Simulation summary

| Compound | System | Functional | Remark | Harmonic wavenumber [cm⁻¹] |
|---|---|---|---|---|
| alpha-cristobalite SiO2 (101) surface carrying 4.9 × 10¹⁴ single silanols/cm² | gain peak (mostly the O-H stretch of OH bonded to Hf; the lower in wavenumber of 2 such) in the infrared difference spectrum (after less before, reacting groups only, field normal to the surface, 20 cm-1 line width) of the step O-HfCl(OH)2* + H2O → O-Hf(OH)3* + HCl (earlier: HfCl4 binds at O-H and loses Cl as HCl, then H2O replaces the grafted group's Cl with OH, releasing HCl (twice)), lateral cell size 1.6 nm² | r2SCAN+rVV10 | such values missed their lab check in r2SCAN+rVV10; the product may have lower forms | 3815 |